Calculated properties

* 4H-SiC [P6_3mc], pair made of a substitutional chlorine impurity at the carbon site and a carbon antisite on the silicon site, 4H host, defect with charge +3 and Cs point-group symmetry: PBEsol at r2SCAN's lattice average distance between the defect C atom and 3 neighboring C atoms 1.522 Å